Computed values

Ba3Mg2Cd2Au4 (Imm2) was studied in LDA, where its density of states within about 0.4 eV of the Fermi level equals 0.519 states/eV per atom.

Nb4GeSe8 (No. 12) was studied in r2SCAN+rVV10, where its lattice constant a equals 27.38 Å, its lattice constant b equals 3.492 Å, its lattice constant c equals 6.026 Å, its density equals 6.356 g/cm³, its mean distance to the nearest neighbour equals 2.601 Å and its β of the conventional cell equals 102.6 °.

ordered Mg0.5Cd0.5Te(010) (No. 8) (6.9 Å thick layer) was studied in HSE06, where its electron affinity equals 3.24 eV.

Within HSE12s, the (10-10) face of Hf-Rh-Co-Al compound Hf3RhCo2Al3 (No. 189) (11.9 Å thick layer) (remark: doubtful: it includes the strain energy of another functional's geometry) is found to have a surface energy of 2.41 J/m2.